DFT results

crystal  case  method  remark  activation barrier (from the adsorbed state) [eV]  transition-state energy (relative to the separated reactants) [eV]  reverse barrier (from the adsorbed products) [eV]
α-cristobalite SiO2(101) with 4.9 Q3 silanols per nm²  etch step (*O)2Si(OH)2 + H2O(g) + H2O(g) → (*O)Si(OH)3 + *OH + H2O(g) (H2O breaking the Si-O back bond, with a second H2O as the proton's relay; once the site has reacted with 1 H2O), in-plane supercell area: 1.63 nm2  ωB97M-V//r2SCAN+rVV10  r2SCAN+rVV10 missed its lab check on barriers; a higher saddle may lie on the way  1.33  0.06  0.79